PET-OMAD-S (machine-learned potential) run on LiNa2 [Cmcm, #63] finished: energy of mixing from Na and Li in the P63/mmc structure = 32.93 meV/atom